DFT-r2SCAN run on Ti2MnGe2 (P4/mbm) finished: Fermi-level DOS projected onto Ti 3d orbitals (per eV per Ti atom) = 0.84, Fermi-level DOS projected onto Mn 3d orbitals (per eV per Mn atom) = 0.41, Fermi-level DOS projected onto Ge 4s orbitals (per eV per Ge atom) = 0.006, Fermi-level DOS projected onto Ge 4p orbitals (per eV per Ge atom) = 0.12